Computed values

We ran r2SCAN ΔSCF on r2SCAN+rVV10 geometries on an O atom (in C9H17N2O3Zr; bonded to C and O, and to Zr of the surface) of the adsorbed product of the step O-Zr(C5H5)(NMe2)2* + O3 → O-Zr(C5H5)(NMe2)(NMeCH2-OOOH)* (earlier: ZrCp(NMe2)3 binds at O-H and loses NMe2 as HNMe2) on hydroxyl-covered monoclinic ZrO₂(1̄11) with a bridging OH density of 4.5 × 10¹⁴ cm⁻² (coverage 0.75 × 10¹⁴ cm⁻²) (remark: its lab check passed, but had no case like this; the product may have lower forms; less sure, as electrons probably drifted into a level that the hole pulls down) and found that its O 1s BE (vs. E_vac of the adsorbate-free surface, one-point calibration to experiment) is 537.98 eV, its O 1s chemical shift referenced to the substrate's own O 1s line is 3.32 eV and its O 1s XPS shift due to final-state effects, measured from the substrate's own peak is 0.27 eV.

We ran PBEsol ΔSCF on r2SCAN+rVV10 geometries on an O atom (in C6H14O3V; bonded to V) of the adsorbed product of the step N-H* + VO(OiPr)3 → N-VO(OiPr)2* + iPrOH on β-Si₃N₄ (0001) facet functionalized with NH₂ at 6.0/nm² and NH at 6.0/nm² (coverage 0.67 × 10¹⁴ cm⁻²) (remark: its lab check passed, but had no case like this; the product may have lower forms; less sure, as electrons probably drifted into a level that the hole pulls down) and found that its O 1s BE (vs. E_vac of the adsorbate-free surface, one-point calibration to experiment) is 534.88 eV.

When an O atom (in CH3O3S; bonded to S; accepting an H bond from O) of reacted MeSO3H (split into CH3O3S (on Ti) and H (on O)) on hydroxylated anatase TiO2(001), with 4.7 terminal OH per nm² (coverage 0.78 per nm²) is calculated with HSE06 ΔSCF on r2SCAN+rVV10 geometries (remark: its lab check passed, but had no case like this; the real surface's full reconstruction is left out; other products may be lower), the O 1s BE (vs. E_vac of the adsorbate-free surface, one-point calibration to experiment) is 537.79 eV and the O 1s chemical shift referenced to the substrate's own O 1s line is 2.03 eV.

When an O atom (bonded to C, and to Hf of the surface; accepting an H bond from O) of intact adsorbed 2,2,6,6-tetramethyl-3,5-heptanedione (enol) on hydroxylated (1̄11) surface of monoclinic HfO₂ with 2.3 terminal and 2.3 bridging OH groups per nm² (coverage 0.57 × 10¹⁴ cm⁻²) is calculated with HSE06 ΔSCF on r2SCAN+rVV10 geometries (remark: its lab check passed, but had no case like this; at best metastable, as a reacted form is lower), the O 1s BE (vs. E_vac of the adsorbate-free surface, one-point calibration to experiment) is 537.32 eV and the O 1s chemical shift referenced to the substrate's own O 1s line is 2.13 eV.

When a surface O atom (bonded to 2 Sn, and to Ga of the adsorbate; 0.7 Å below the adsorbate-free surface's top heavy atom) beside the adsorbed product of the step O-H* + GaEt3 → O-GaEt2* + C2H6 on hydroxylated rutile SnO2(110), with 4.7 terminal OH and 4.7 bridging OH per nm² (coverage 0.78 per nm²) is calculated with HSE06 ΔSCF on r2SCAN+rVV10 geometries (remark: its lab check passed, but had no case like this; the product may have lower forms), the O 1s BE (vs. E_vac of the adsorbate-free surface, one-point calibration to experiment) is 536.02 eV and the O 1s chemical shift referenced to the substrate's own O 1s line is -0.02 eV.

When an O atom (in C5H7O2; bonded to C, and to 2 Rh of the surface) of the adsorbed product of the step Cu(acac)2 → Cu(acac)* + acac* on adsorbate-free Rh (111) facet (coverage 1.01 × 10¹⁴ cm⁻²) is calculated with PBEsol ΔSCF on r2SCAN+rVV10 geometries (remark: its lab check passed, but had no case like this; the product may have lower forms), the BE(O 1s) relative to the Fermi edge with single-line experimental calibration is 530.70 eV.

We ran PBEsol ΔSCF on r2SCAN+rVV10 geometries on a surface O atom (bonded to 2 Al, and to Zn of the adsorbate; 0.1 Å above the adsorbate-free surface's top heavy atom; one of 2 alike) beside reacted ZnEt2 (split into C2H5Zn (on O) and C2H5 (on Al)) on clean a-Al₂O₃ slab (coverage 0.90 × 10¹⁴ cm⁻²) (remark: its lab check passed, but had no case like this; one small patch, and a learned potential made the glass; other products may be lower) and found that its O 1s BE (vs. E_vac of the adsorbate-free surface, one-point calibration to experiment) is 536.44 eV and its O 1s chemical shift referenced to the substrate's own O 1s line is -0.45 eV.

When an O atom (in C5O5W; bonded to C) of the adsorbed product of the step W(CO)6 → W(CO)5* + CO* on bare TiN (100) substrate (coverage 0.86 × 10¹⁴ cm⁻²) is calculated with RPBE ΔSCF on r2SCAN+rVV10 geometries (remark: its lab check passed, but had no case like this; the program warned about the relaxation's electronic state; the product may have lower forms; a charge-transfer final state, so the main line may lie higher), the BE(O 1s) relative to the Fermi edge with single-line experimental calibration is 532.56 eV.

We ran r2SCAN ΔSCF on r2SCAN+rVV10 geometries on a surface O atom (bonded to H and 3 Zn; donating an H bond to O; 1.8 Å below the adsorbate-free surface's top heavy atom) beside reacted acetylacetone (enol) (split into C5H7O2 (on Zn) and H (on O)) on hydroxylated wurtzite ZnO(101̄0) slab with surface densities of 3.0 terminal OH, 3.0 bridging OH and 3.0 H₂O per nm² (coverage 0.75 × 10¹⁴ cm⁻²) (remark: other products may be lower) and found that its O 1s BE (vs. E_vac of the adsorbate-free surface, one-point calibration to experiment) is 536.55 eV, its O 1s chemical shift referenced to the substrate's own O 1s line is 1.60 eV, its O 1s core-level shift excluding final-state screening, relative to the same line of the substrate is 0.63 eV and its O 1s XPS shift due to final-state effects, measured from the substrate's own peak is 0.97 eV.

We ran r2SCAN ΔSCF on r2SCAN+rVV10 geometries on a surface O atom (bonded to H and Si, and to Y of the adsorbate; donating an H bond to O; 0.1 Å below the adsorbate-free surface's top heavy atom) beside the adsorbed product of the step O-H* + YCp3 → O-Y(C5H5)2* + CpH on (101) face of alpha-cristobalite SiO₂ carrying 4.9 hydroxyls per square nanometre as single silanols (coverage 0.61 × 10¹⁴ cm⁻²) (remark: its lab check passed, but had no case like this; the product may have lower forms) and found that its O 1s BE (vs. E_vac of the adsorbate-free surface, one-point calibration to experiment) is 539.04 eV, its O 1s chemical shift referenced to the substrate's own O 1s line is 1.07 eV, its O 1s core-level shift excluding final-state screening, relative to the same line of the substrate is 0.99 eV and its O 1s XPS shift due to final-state effects, measured from the substrate's own peak is 0.08 eV.

We ran HSE06 ΔSCF on r2SCAN+rVV10 geometries on a surface O atom (bonded to O and 5 La; 3.5 Å below the adsorbate-free surface's top heavy atom) beside reacted F2 (split into 2 × F (on La)) on hydroxylated hexagonal La₂O₃(0001) with a surface OH concentration of 10.0 × 10¹⁴ cm⁻² (coverage 0.83 × 10¹⁴ cm⁻²) (remark: its lab check passed, but had no case like this; one of several forms of this termination; the surface is metastable, as it has a lower form; other products may be lower; a little less sure, as it converged slowly) and found that its O 1s BE (vs. E_vac of the adsorbate-free surface, one-point calibration to experiment) is 535.17 eV.

We ran r2SCAN ΔSCF on r2SCAN+rVV10 geometries on an O atom (in C6H17HfN2O; bonded to H and Hf; accepting 2 H bonds from O) of the adsorbed product of the step O-Hf(NEtMe)3* + H2O → O-Hf(NEtMe)2(OH)* + HNEtMe (earlier: Hf(NEtMe)4 binds at O-H and loses NEtMe as HNEtMe) on amorphous Ta₂O₅ with 4.7 OH groups/nm² (coverage 0.79 × 10¹⁴ cm⁻²) (remark: its lab check passed, but had no case like this; one small patch, and a learned potential made the glass; the surface is metastable, as it has a lower form; the product may have lower forms) and found that its O 1s BE (vs. E_vac of the adsorbate-free surface, one-point calibration to experiment) is 536.16 eV, its O 1s chemical shift referenced to the substrate's own O 1s line is 0.93 eV, its O 1s core-level shift excluding final-state screening, relative to the same line of the substrate is -0.42 eV and its O 1s XPS shift due to final-state effects, measured from the substrate's own peak is 1.35 eV.